DFT results

1. KNaCu₂Te₂ in P3̄m1, Bi at the Te position, 1 out of 8: HSE06 computed gap between filled and empty levels 0.000 eV
2. SnPt₃S₄Se₄ in P3̄m1, neutral Pt-on-S antisite defect (site 1 of 2), 36-site supercell: GFN1-xTB (tight binding) computed gap between filled and empty levels 0.184 eV
3. In₅AlAs₄Sb₂ in P1: optPBE-vdW (remark: doubtful: the k-points may have missed a band edge, or a crossing of bands) computed gap between filled and empty levels 0.127 eV
4. Cs2SnBr4I2 in I4/mmm: DD-r2SCANH computed gap between filled and empty levels 2.818 eV
5. CdHg₄Zn₃Te₈ in Cm: optPBE-vdW computed gap between filled and empty levels 0.000 eV
6. ScPdP in Pnma, neutral Pd-on-P antisite defect, 24-site supercell: optB88-vdW computed gap between filled and empty levels 0.000 eV
7. Cs₂SrMgBi₂ in P4̄m2, neutral vacancy on the Sr sublattice, 24-site supercell: DD-r2SCANH computed gap between filled and empty levels 0.000 eV, net spin moment of the cell 2 μB, largest spin moment on one atom 0.275 μB
8. BiSb2Te3 in P-3m1: HSE06+D3(BJ) computed gap between filled and empty levels 0.026 eV